Simulation summary

* gas-phase reaction Al(iBu)Cl2 → AlHCl2 + Me2C=CH2: CCSD(T)//PBE0-D3(BJ) (remark: the same calculation in ωB97M-V missed its lab check) activation enthalpy at 298 K (one step) 123.8 kJ/mol
* isolated system of one neutral carbon atom and one neutral technetium atom, lowest electronic state found, classical scattering, repulsive part of the potential, Tc projectile on a stationary C target, lab-frame energy: scalar-relativistic r2SCAN (remark: not checked against measurements) nuclear stopping cross section (at 915 eV) 418 eV Å², nuclear stopping cross section (at 2745 eV) 766 eV Å², nuclear stopping cross section (at 9151 eV) 1210 eV Å², nuclear stopping cross section (at 27454 eV) 1600 eV Å²
* a-InGaZnO (In:Ga:Zn = 1:4:1), O atom (bonded to 2 Ga and 1 Zn at 1.79 to 1.95 Å), melt-quench model no. 2, without defects: LAK on r2SCAN geometries (remark: such values missed their lab check; a learned potential made the glass) quadrupole coupling C_Q of ¹⁷O 4.25 MHz
* gaseous CF3OCF=CF2, name: perfluoro(methyl vinyl ether): ωB97X-D3(BJ) shortest C-F bond length 1.313 Å, longest C-F bond length 1.329 Å, C-C bond length 1.322 Å, shortest C-O bond length 1.360 Å, longest C-O bond length 1.376 Å
* otherwise bare Ge(001)-(2×1), reaction H* + H* → H2(g) (recombinative desorption) at neighbouring atoms of two dimers in one row (Ge-H and Si-H), 2.56 nm² supercell: HSE06-D3(BJ)//r2SCAN+rVV10 (remark: r2SCAN+rVV10 missed its lab check on barriers) activation barrier 1.81 eV, reverse barrier (from the adsorbed products) 0.48 eV
* a-InGaZnO (In:Ga:Zn = 2:1:1), O atom (of a hydroxyl; neighbours Ga at 1.95 Å (which has 5 O), Ga at 1.99 Å (6 O), Zn at 2.38 Å (5 O); H at 0.973 Å; 0.97 Å from the defect) at an O vacancy holding two H (charge +2; as one H on metal and a hydroxyl; the missing O was bonded to 4 In; nearest metals In at 2.0 Å, In at 2.3 Å, In at 2.4 Å, In at 2.7 Å and In at 3.6 Å): HSE06 on r2SCAN geometries (remark: such values missed their lab check; a learned potential made the glass) quadrupole coupling C_Q of ¹⁷O -6.03 MHz, field-gradient asymmetry η 0.57
* interstitial carbon just below the silicon-terminated (011) surface of PtSi, axes b < a < c, 1.3 C atoms/nm², most stable site up to 2.37 Å deep: BEEF-vdW on rescaled rev-vdW-DF2 geometries (remark: the same calculation in rev-vdW-DF2 missed its lab check on pure metals; a host atom moved far off its site) absorption energy (C taken from gaseous CH4 minus 2 H2, negative if exothermic) 4.10 eV, energy relative to C on the surface 0.74 eV
* Zr–O bond cleavage by F⁻ in the zirconium silicate cluster model Zr(OH)3-OSi(OH)3 in aqueous solution, plus 3 explicit H2O, etchant conc. 1 M, route beginning with attachment of the incoming group to the metal: r2SCAN-D4/SMD//B3LYP-D4 (remark: this method missed its lab check; the change with temperature is unreliable; the metal has fewer neighbors than in many solids, so may react far more easily than its film; the metal may hold too few waters; ωB97M-V's barriers on metals are below measured ones; forms with a further bridge, which can be much lower, were left out) log10 of the Eyring rate per bond in s⁻¹ (80 °C, 1 mol/L of etchant) 6.2
* SiHCl* → SiCl* + H* on Mo(111): harmonic transition-state theory on rev-vdW-DF2 (remark: this method missed its lab check on barriers; only an estimate, as no saddle converged; a reactant or product has no intact minimum) log10 of the backward rate constant in s⁻¹ (300 °C, per site at unit coverages) 4.9
* diamond cubic Si (Fd-3m), Re on Si's site, charge 0, spin 1/2, about D2d symmetry, nucleus: Si with 4 Si at 2.35 to 2.36 Å, 4.51 Å from the atom with the most spin, mean of 8 alike: hybrid DFT (HSE06) (remark: a mean over unlike nuclei or directions; the isotropic part lacks core polarization) principal ²⁹Si hyperfine value (smallest in size) 0.62 MHz, principal ²⁹Si hyperfine value (middle in size) 1.21 MHz, principal ²⁹Si hyperfine value (largest in size) 1.27 MHz
* AlN (wurtzite), Mg content 8.33% and Hf content 8.33% of cation sites, (0001) film, in-plane biaxial strain -3%, a single quasi-random Al40Mg4Hf4N48 configuration: r2SCAN+rVV10 effective coordination number of Al 4.0, mean bond length of Al 1.869 Å, effective coordination number of Mg 4.0, mean bond length of Mg 2.017 Å, effective coordination number of Hf 4.0, mean bond length of Hf 2.013 Å
* triclinic Hf1 O4 Zr1 (P-1, triclinic), Ti interstitial defect (Ti_i), chemically ordered alloy: hybrid DFT (HSE06) distance from the Ti atom to its nearest neighbour, O (charge +4) 1.81 Å, distance from the Ti atom to its nearest neighbour, O (charge +3) 1.89 Å, distance from the Ti atom to its nearest neighbour, O (charge +2) 1.92 Å, distance from the Ti atom to its nearest neighbour, O (charge +1) 2.01 Å, distance from the Ti atom to its nearest neighbour, O (charge 0) 2.03 Å
* electron-impact cracking of CrOBr3 gas to CrBr3⁺ + O + 2e⁻: PBE0-D3(BJ)//ωB97X-D3(BJ) (remark: not checked against measurements; a ground state's spin is unsure) thermochemical threshold energy at 0 K 13.47 eV
* gaseous SiCl(NH2)2⁻, singlet, anion of: diamidochlorosilicon: ωB97X-D3(BJ) Hirshfeld charge on the Si atom -0.06 e, Hirshfeld charge on the Cl atom -0.46 e, Hirshfeld charge on each amido ligand -0.24 e
* InGaZnO4 in the amorphous state, O atom (neighbours Ga at 1.83 Å (which has 4 O), Ga at 1.90 Å (3 O), In at 2.27 Å (6 O); 4.88 Å from the defect) at an O vacancy holding one H (charge 0; as H on metal; the missing O was bonded to 2 Ga and 1 Zn; nearest metals Ga at 1.9 Å, Zn at 2.5 Å, Ga at 2.9 Å, Ga at 3.0 Å and In at 3.6 Å): LAK on r2SCAN geometries (remark: a learned potential made the glass; this form is never the stable one in HSE06) net s spin on the atom (in its PAW sphere) 0.003 electrons, net p spin on the atom (in its PAW sphere) 0.060 electrons
* amorphous MoO3 with 4.1 OH/nm² (model of the native oxide on Mo), reaction C3H9OSi* + H2O → C3H10OSi + OH* at a full inhibitor layer of (dimethylamino)trimethylsilane (bound by SiMe3(NMe2) + H* → SiC3H9* + C2H7N; 2.7 per nm²), 1.46 nm² slab cell, gas phase at 10 Pa: transition-state theory on rev-vdW-DF2//r2SCAN+rVV10 (remark: r2SCAN+rVV10 missed its lab check on layers' densities and losses; a higher saddle may lie on the way; one patch of a glass that a learned potential made; the loss may only thin the layer) log10 of the net rate per site in s⁻¹, ignoring competing reactions (150 °C) -1.5, log10 of the net rate per site in s⁻¹, ignoring competing reactions (250 °C) -1.1, log10 of the net rate per site in s⁻¹, ignoring competing reactions (350 °C) -0.8, log10 of the net rate per site in s⁻¹, ignoring competing reactions (450 °C) -0.5
* trigonal Al2 Ge2 Y1 (P-3m1, trigonal), r2SCAN-relaxed structure: LAK + Boltzmann transport with a constant mean free path (remark: not checked against measurements) transverse orbital magnetoresistance Δρ/ρ (averaged over three axes, with field times mean free path at 100 T nm) 0.58 %, transverse orbital magnetoresistance Δρ/ρ (averaged over three axes, with field times mean free path at 1000 T nm) 25 %, longitudinal orbital magnetoresistance Δρ/ρ (averaged over three axes, with field times mean free path at 100 T nm) 0.57 %, longitudinal orbital magnetoresistance Δρ/ρ (averaged over three axes, with field times mean free path at 1000 T nm) 27 %
* rutile GeO2: hybrid DFT (HSE06) distance from Ge to O (the 4 nearest O) 1.88 Å, stretching force constant between Ge and O (the 4 nearest O) 8.5 eV/Å², distance from Ge to O (the 5th to 6th nearest O) 1.91 Å, stretching force constant between Ge and O (the 5th to 6th nearest O) 5.4 eV/Å²
* amorphous SiO2 with 4.1 OH per nm², Mo(CO)6 adsorbed on a full inhibitor layer of bis(dimethylamino)dimethylsilane (bound by SiMe2(NMe2)2 + H* → SiC4H12N* + C2H7N; 2.1 per nm²), less one molecule per cell,, 1.45 nm² cell: r2SCAN+rVV10 (remark: one patch of a glass that a learned potential made; the reference layer relaxed to a lower form; the slab has a lower form) shortest distance from the molecule's O to the surface's Si 3.22 Å, height of the precursor's Mo above the undisturbed layer's top heavy atom -0.1 Å, net Bader charge of the adsorbed molecule -0.02 e
* the gas-phase dissociative electron attachment e⁻ + Lu(OH)3 → Lu(OH)2⁻ + OH: PBE0-D3(BJ)//ωB97X-D3(BJ) (remark: not checked against measurements) thermochemical threshold energy at 0 K 4.11 eV
* *Si3H8 → *SiH3SiH2 + *SiH3 on the Si-terminated (110) facet of Mo3Si: harmonic transition-state theory on r2SCAN+rVV10//rev-vdW-DF2 (remark: the same calculation in rev-vdW-DF2 missed its lab check on barriers; an earlier saddle may be higher; it probably has a faster way to split) log10 of the forward rate constant in s⁻¹ (200 °C) 7.7, log10 of the forward rate constant in s⁻¹ (300 °C) 8.6, log10 of the forward rate constant in s⁻¹ (400 °C) 9.3, log10 of the reaction probability per collision from the gas (300 °C) 0.0
* CH2OH on O-precovered Ru(0001) (3.9 O/nm²), supercell area of 1.02 nm²: RPBE//rev-vdW-DF2 (remark: the same calculation in rev-vdW-DF2 missed its lab check on clean surfaces) formation energy (against CH4(g), H2O(g) and H2(g)) 1.94 eV, change in adsorption energy from the clean surface (positive if weaker) 0.23 eV
* tetragonal (P42/nmc) HfO2 with uncompensated vacancies on 3.12% of the O sites, clamped to the polar phase's (001) plane at 0% biaxial strain, in its own lowest orientation, Hf32O62 cell: HSE06 on r2SCAN+rVV10 geometries (remark: the same calculation in r2SCAN+rVV10 missed its lab check) energy relative to the polar Pca21 film 73.1 meV per formula unit
* the gas-phase dissociative electron attachment e⁻ + MoHCl4 → MoHCl3 + Cl⁻: r2SCAN-D4//ωB97X-D3(BJ) (remark: not checked against measurements) thermochemical threshold energy at 0 K -1.05 eV
* loss of Cl⁻ from NClBr on gas-phase electron attachment to leave neutral NBr: ωB97M-V//ωB97X-D3(BJ) (remark: not checked against measurements) thermochemical threshold energy at 0 K -1.50 eV
* one Ag atom on free-standing monolayer h-BN with a single B vacancy, at 4% biaxial tension: RPBE on r2SCAN+rVV10 geometries (remark: the same calculation in r2SCAN+rVV10 missed its lab check) binding energy (at its deepest site, against the free atom, positive if bound) 3.04 eV, energy relative to the free atom (at the transition state for passing through) -1.55 eV, energy relative to an adatom on the pristine sheet (at its deepest site) -3.24 eV, energy relative to an adatom on the pristine sheet (at the transition state for passing through) -1.75 eV
* a-GaZnO (Ga:Zn = 2:1), Ga atom (bonded to 4 O at 1.81 to 1.88 Å), melt-quench model no. 1, without defects: LAK on r2SCAN geometries (remark: such values missed their lab check; a learned potential made the glass) quadrupole coupling C_Q of ⁷¹Ga 11.2 MHz
* gas-phase reaction Ga(iPr)3 → GaH(iPr)2 + propene: transition-state theory on ωB97M-V//PBE0-D3(BJ) (remark: not checked against measurements) log10 of the high-pressure rate constant in s⁻¹ (200 °C) -2.5, log10 of the high-pressure rate constant in s⁻¹ (300 °C) 0.3, log10 of the high-pressure rate constant in s⁻¹ (400 °C) 2.2
* amorphous SiN:H network in which H makes up 20% of the atoms (Si44N62H26 cell), one Xe atom: rev-vdW-DF2 on r2SCAN+rVV10 geometries (remark: not checked against measurements; the glass is a bond-switching model; in some cells counted from a lower form of the glass) barrier to diffusion (highest point of the easiest path through the glass, relative to the lowest site, median over 5 cells) 4.20 eV
* 2×2 Al-adatom reconstruction of clean AlN(0001), reaction H2(g) → H* + H* (dissociative adsorption; H goes to the Al rest atom and H to the Al adatom) at an adatom and the nearest rest atom (bare Al and bare Al), cell area 1.00 nm²: r2SCAN+rVV10 (remark: this method missed its lab check on barriers) activation barrier (from the adsorbed state) 0.07 eV, transition-state energy (relative to the separated reactants) -0.24 eV, reverse barrier 1.25 eV
* pristine anatase TiO2(101), Cl atom (in Cl3MoO; bonded to Mo; Cl-Mo 2.25 Å) of reacted MoOCl4 (split into Cl3MoO (on O and Ti) and Cl (on Ti)), at a coverage of 0.86/nm²: r2SCAN ΔSCF on r2SCAN+rVV10 geometries (remark: its lab check passed, but had no case like this; other products may be lower) core-level Cl 2p3/2 binding energy (from the vacuum level of the adsorbate-free surface, calibrated to one measured line) 204.39 eV
* cubic Al1 As4 In3 (P-43m, cubic), B interstitial defect (B_i), chemically ordered alloy: HSE06 + a hydrogenic model with r2SCAN's band mass (remark: a lower state may be missing; spin-orbit coupling matters here, and is left out; this method missed its lab check) transition level above valence band (+1/0) 1.04 eV, transition level below conduction band (+1/0) 0.00 eV